Simulation summary

Q: What does PBE give for MgCd2HgSe4 (Pmm2) (-3% uniaxial strain along [010])?
A: The V/N is 29 Å³/atom.

Task: estimate the LDA (VWN) result for hexagonal RhBi (P6_3/mmc, No. 194) (same cell size and shape as PtBi).
Answer: DOS within ~0.2 eV of EF 0.930 states/eV per atom and Fermi velocity averaged over the Fermi surface 5.040 10⁵ m/s

Task: estimate the PBE result for cubic ordered Ge0.125Si0.875 (P-43m, No. 215) (remark: doubtful: it includes the strain energy of another functional's geometry).
Answer: E − E(P1) 0.50 meV per atom

Q: What does CHGNet 0.3.0 (machine-learned potential) give for orthorhombic tantalum pentoxide (Pmmn, No. 59) (ε_biax = +2.25% in the (010) plane, all other strains zero)?
A: The ΔE vs. the undeformed cell is 15.46 meV per atom and the mean in-plane normal stress in the tension-positive convention is 7.144 GPa.